First-principles data

Q: What does GGA-PBEsol give for Na4SiCN4 [C2/m]?
A: The mean distance from C to its 2 nearest neighbours is 1.246 Å and the mean distance from Si to its 2 nearest neighbours is 1.606 Å.

Task: estimate the r²SCAN result for Sc₆Fe₃Zn₃B₂C [C2/m].
Answer: mean distance from C to its 2 nearest neighbours 1.815 Å and mean distance from B to its 2 nearest neighbours 1.877 Å